A freestanding sheet of PbSO4 was studied in PW91, where its calculated band-gap energy equals 3.7 eV.